## Al4ScY3O12 (Pm)
DFT (PBEsol) results
static relative permittivity: 18.1

## SnCr2CdO6 (R3), Ga-on-Cd substitution, 1 in 4
AK13 results
net spin magnetic moment per cell: 25 μB
highest spin moment of any atom: 3.133 μB

## ZnRu6V5(0 1 0) (Cmmm), 18.9 Å film
WC results
remark: doubtful: it includes the strain energy of another functional's geometry
E_surf: 2.93 J m-2

## NiCo2FeB4 (Pm), Ga-on-B substitution (site 3 of 4), 1 in 16
AM05 results
density of states within about 0.4 eV of the Fermi energy: 0.441 states/eV per atom